Compound  Symmetry  Method  Result
Ba3CaSn2O6  P-3m1  DFT (r2SCAN)  electron density of states mass 1.0 m_e; effective density of conduction states at 300 K 2.7e+19 per cm³; distance to the next conduction band 1.96 eV; hole mass 0.91 m_e; hole density of states mass 0.93 m_e; effective density of valence states at 300 K 2.2e+19 per cm³
SrIn2N2  P63/mmc  DFT (r2SCAN)  electron density of states mass 0.12 m_e; effective density of conduction states at 300 K 1e+18 per cm³; distance to the next conduction band 1.30 eV; hole mass 0.37 m_e; hole density of states mass 1.2 m_e; effective density of valence states at 300 K 3.1e+19 per cm³
Cl8HgNa3Tl3  R-3m, no. 166  r2SCAN+rVV10  electron density of states mass 1.1 m_e; effective density of conduction states at 300 K 3e+19 per cm³; distance to the next conduction band 0.46 eV; hole mass 1.1 m_e; hole density of states mass 1.7 m_e; effective density of valence states at 300 K 5.6e+19 per cm³
Ag2O2Sr  I41/amd, no. 141  DFT (r2SCAN)  electron density of states mass 1.3 m_e; effective density of conduction states at 300 K 3.6e+19 per cm³; distance to the next conduction band 0.56 eV; hole mass 1.5 m_e; hole density of states mass 2.4 m_e; effective density of valence states at 300 K 9.3e+19 per cm³
BiPSe4  C2/c, no. 15  r2SCAN+rVV10  electron density of states mass 1.1 m_e; effective density of conduction states at 300 K 2.9e+19 per cm³; distance to the next conduction band 0.53 eV; hole mass 1.2 m_e; hole density of states mass 2.8 m_e; effective density of valence states at 300 K 1.2e+20 per cm³
C20H42S2  P-1  r2SCAN+rVV10  electron density of states mass 2.6 m_e; effective density of conduction states at 300 K 1e+20 per cm³; distance to the next conduction band 0.19 eV; hole mass 5.7 m_e; hole density of states mass 3.4 m_e; effective density of valence states at 300 K 1.6e+20 per cm³
K2AgH3  Cmce  DFT (r2SCAN)  electron density of states mass 1.8 m_e; effective density of conduction states at 300 K 5.9e+19 per cm³; distance to the next conduction band 0.00 eV; hole mass 2.0 m_e; hole density of states mass 6.1 m_e; effective density of valence states at 300 K 3.8e+20 per cm³
FePO4  Cmcm  r2SCAN+U  electron density of states mass 14 m_e; effective density of conduction states at 300 K 1.3e+21 per cm³; distance to the next conduction band of its spin 0.13 eV; hole mass 2.0 m_e; hole density of states mass 2.5 m_e; effective density of valence states at 300 K 1e+20 per cm³
AgKSe2  C2/c, no. 15  r2SCAN+rVV10  electron density of states mass 0.65 m_e; effective density of conduction states at 300 K 1.3e+19 per cm³; distance to the next conduction band 0.72 eV; hole mass 0.61 m_e; hole density of states mass 1.4 m_e; effective density of valence states at 300 K 4.2e+19 per cm³
CeCs2Ge3O9  P63/m, no. 176  DFT (r2SCAN)  electron density of states mass 39 m_e; effective density of conduction states at 300 K 6e+21 per cm³; distance to the next conduction band 0.00 eV; hole mass 5.7 m_e; hole density of states mass 14 m_e; effective density of valence states at 300 K 1.3e+21 per cm³
Br4IRb  C2/c, no. 15  r2SCAN+rVV10  electron density of states mass 6.9 m_e; effective density of conduction states at 300 K 4.5e+20 per cm³; distance to the next conduction band 0.00 eV; hole mass 3.1 m_e; hole density of states mass 7.8 m_e; effective density of valence states at 300 K 5.5e+20 per cm³
TlPaBr6  R-3  r2SCAN+rVV10  electron density of states mass 39 m_e; effective density of conduction states at 300 K 6e+21 per cm³; distance to the next conduction band 0.19 eV; hole mass 2.7 m_e; hole density of states mass 4.8 m_e; effective density of valence states at 300 K 2.7e+20 per cm³
AsLiRb2S4  Fddd, no. 70  r2SCAN+rVV10  electron density of states mass 5.3 m_e; effective density of conduction states at 300 K 3.1e+20 per cm³; distance to the next conduction band 0.03 eV; hole mass 1.9 m_e; hole density of states mass 3.7 m_e; effective density of valence states at 300 K 1.8e+20 per cm³
F9MoSn3  Cc, no. 9  r2SCAN+U  electron density of states mass 2.8 m_e; effective density of conduction states at 300 K 1.2e+20 per cm³; distance to the next conduction band of its spin 0.00 eV; distance to the conduction bottom of the other spin 0.00 eV; hole mass 10 m_e; hole density of states mass 6.8 m_e
C8H12O2  P21, no. 4  r2SCAN+rVV10  electron density of states mass 12 m_e; effective density of conduction states at 300 K 9.9e+20 per cm³; distance to the next conduction band 0.00 eV; hole mass 5.2 m_e; hole density of states mass 16 m_e; effective density of valence states at 300 K 1.7e+21 per cm³
NaPdSe3U  Cmcm, no. 63  DFT (r2SCAN)  electron density of states mass 3.8 m_e; effective density of conduction states at 300 K 1.9e+20 per cm³; distance to the next conduction band of its spin 0.00 eV; hole mass 3.0 m_e; hole density of states mass 10 m_e; effective density of valence states at 300 K 8.3e+20 per cm³
CsAl(NH2)4  P4/n  r2SCAN+rVV10  electron density of states mass 0.41 m_e; effective density of conduction states at 300 K 6.5e+18 per cm³; distance to the next conduction band 0.97 eV; hole mass 6.9 m_e; hole density of states mass 11 m_e; effective density of valence states at 300 K 9.6e+20 per cm³
quadruple perovskite Al4Mn3O12Y  -  r2SCAN+U  electron density of states mass 40 m_e; effective density of conduction states at 300 K 6.3e+21 per cm³; distance to the next conduction band of its spin 0.00 eV; hole mass 2.5 m_e; hole density of states mass 7.3 m_e; effective density of valence states at 300 K 4.9e+20 per cm³
Cu2Na2O11Si4  P-1, no. 2  DFT (r2SCAN)  electron density of states mass 12 m_e; effective density of conduction states at 300 K 1.1e+21 per cm³; distance to the next conduction band of its spin 2.00 eV; hole mass 4.8 m_e; hole density of states mass 8.8 m_e; effective density of valence states at 300 K 6.6e+20 per cm³
Mg14CoMnO16  P4/mmm  r2SCAN+U  electron density of states mass 21 m_e; effective density of conduction states at 300 K 2.3e+21 per cm³; distance to the next conduction band of its spin 0.95 eV; hole mass 3.0 m_e; hole density of states mass 5.4 m_e; effective density of valence states at 300 K 3.1e+20 per cm³
As2Co3O8  P21/c, no. 14  r2SCAN+U  electron density of states mass 0.40 m_e; effective density of conduction states at 300 K 6.3e+18 per cm³; distance to the next conduction band of its spin 0.67 eV; hole mass 5.8 m_e; hole density of states mass 5.2 m_e; effective density of valence states at 300 K 2.9e+20 per cm³
C6H9N5Pd  P-1  r2SCAN+rVV10  electron density of states mass 6.5 m_e; effective density of conduction states at 300 K 4.2e+20 per cm³; distance to the next conduction band 0.19 eV; hole mass 4.7 m_e; hole density of states mass 8.3 m_e; effective density of valence states at 300 K 6e+20 per cm³
Rb2TiCl5F  I4mm  r2SCAN+rVV10  electron density of states mass 4.3 m_e; effective density of conduction states at 300 K 2.2e+20 per cm³; distance to the next conduction band 0.28 eV; hole mass 2.0 m_e; hole density of states mass 4.6 m_e; effective density of valence states at 300 K 2.5e+20 per cm³
NbO12P3Zr  R3c, no. 161  DFT (r2SCAN)  electron density of states mass 8.1 m_e; effective density of conduction states at 300 K 5.8e+20 per cm³; distance to the next conduction band 0.00 eV; hole mass 5.7 m_e; hole density of states mass 14 m_e; effective density of valence states at 300 K 1.3e+21 per cm³
Sn2Se3  Pnma  r2SCAN+rVV10  electron density of states mass 1.1 m_e; effective density of conduction states at 300 K 3.1e+19 per cm³; distance to the next conduction band 0.00 eV; hole mass 0.70 m_e; hole density of states mass 1.1 m_e; effective density of valence states at 300 K 3e+19 per cm³
NaHf2VF11  C2/m  r2SCAN+U  electron density of states mass 13 m_e; effective density of conduction states at 300 K 1.1e+21 per cm³; distance to the next conduction band of its spin 0.00 eV; hole density of states mass 31 m_e; effective density of valence states at 300 K 4.4e+21 per cm³; distance to the next valence band of its spin 0.00 eV
Rb2P2S6  Immm  r2SCAN+rVV10  electron density of states mass 2.0 m_e; effective density of conduction states at 300 K 7e+19 per cm³; distance to the next conduction band 0.68 eV; hole mass 1.2 m_e; hole density of states mass 3.3 m_e; effective density of valence states at 300 K 1.5e+20 per cm³
La5MgIr3O16  P-1  DFT (r2SCAN)  electron density of states mass 11 m_e; effective density of conduction states at 300 K 9.4e+20 per cm³; distance to the next conduction band of its spin 0.02 eV; hole mass 7.4 m_e; hole density of states mass 6.7 m_e; effective density of valence states at 300 K 4.3e+20 per cm³
Ba2GeO4  P21/c  DFT (r2SCAN)  electron density of states mass 0.41 m_e; effective density of conduction states at 300 K 6.7e+18 per cm³; distance to the next conduction band 0.57 eV; hole mass 4.7 m_e; hole density of states mass 5.4 m_e; effective density of valence states at 300 K 3.1e+20 per cm³
Ag2IF·H2O  P21, no. 4  r2SCAN+rVV10  electron density of states mass 0.28 m_e; effective density of conduction states at 300 K 3.8e+18 per cm³; distance to the next conduction band 1.74 eV; hole mass 0.93 m_e; hole density of states mass 1.7 m_e; effective density of valence states at 300 K 5.5e+19 per cm³
KNaOsBr6  P-31c  r2SCAN+rVV10  electron density of states mass 11 m_e; effective density of conduction states at 300 K 8.8e+20 per cm³; distance to the next conduction band of its spin 0.00 eV; hole mass 11 m_e; hole density of states mass 5.5 m_e; effective density of valence states at 300 K 3.2e+20 per cm³
Ca2Cl7Fr3  I4/mmm, no. 139  r2SCAN+rVV10  electron density of states mass 0.42 m_e; effective density of conduction states at 300 K 6.9e+18 per cm³; distance to the next conduction band 0.46 eV; hole mass 7.8 m_e; hole density of states mass 11 m_e; effective density of valence states at 300 K 9.1e+20 per cm³